First-principles data

With r2SCAN, we obtain for Ca4Pt2Au (R-3m) an unscreened intraband plasma energy of 3.31 eV, a minimum unscreened ħω_p over polarizations of 3.20 eV, a lowest bulk plasmon energy of 5.92 eV, a LSPR quality factor −ε′/ε″ (λ = 633 nm) of 0.25, an absorptance averaged over the solar spectrum in the opaque limit of 42 % and a daylight transmittance of a 10 nm film of 39 %.